Simulation summary

## tetradymite-type Bi2Se2Te
rVV10 results
hole mass (harmonic mean over directions): 0.170 m_e